Calculated properties

Crystal & Space group & Case & Theory & Result \\
\hline
Zn2Y2Cu2As3P & Cm & +2% biaxial strain in the (001) plane, other dimensions held & r²SCAN & mean distance to the nearest neighbour 2.554 Å; shortest distance from Y to its first shell of neighbours 2.868 Å; longest distance from Y to its first shell of neighbours 3.569 Å \\
PbRhCl6 & R-3m, rhombohedral & - & GGA-PBEsol & mean distance to the nearest neighbour 2.372 Å; lattice constant c 6.904 Å \\